DFT results

Crystal; Functional; Remark; Result
P6_3mc GaN (0001)A grown on P-3m1 ZrS2 (0001); r²SCAN+rVV10; -; "work of separation W_sep 1.36 J m-2; shortest nearest-neighbor distance across the interface 1.68 Å; interface dipole (ID) -0.75 eV"
Pc Ag2ZnSiS4(010) on P63/mmc TlInS2(0001); r²SCAN+rVV10; -; "work of separation W_sep 0.33 J m-2; shortest nearest-neighbor distance across the interface 2.89 Å; interface dipole (ID) 1.15 eV"
Pm-3m NiAl (110) grown on I-42d CdSiAs2 (110); r²SCAN+rVV10; this method failed a lab check: work of separation; work of separation W_sep 1.52 J m-2
P-6m2 WC (10-11) grown on Pmn2_1 Cu2ZnSiS4 (010); r²SCAN+rVV10; this method failed a lab check: work of separation; work of separation W_sep 1.84 J m-2
Pbca HfO2 (001) grown on R-3c AlF3 (01-12); r²SCAN+rVV10; -; "work of separation W_sep 1.88 J m-2; shortest nearest-neighbor distance across the interface 1.82 Å; interface dipole (ID) -1.37 eV"
Na (110)/zircon-type ZrSiO4 (100) interface; r²SCAN+rVV10; this method failed its lab check; "work of separation W_sep 0.69 J m-2; metal–substrate work of adhesion W_a (not exceeding 2σ_metal) 0.53 J m-2; Young's contact angle 0 degrees"
P6_3/mmc Be (0001) grown on Pm-3m YPt3 (111); r²SCAN+rVV10; -; "work of separation W_sep 3.89 J m-2; shortest nearest-neighbor distance across the interface 2.24 Å; contact potential V_c 1.04 eV"
Pm-3m SrTiO3(100) on I4/mmm Ba2ZrO4(001); r²SCAN+rVV10; -; "work of separation W_sep 1.21 J m-2; shortest nearest-neighbor distance across the interface 1.86 Å"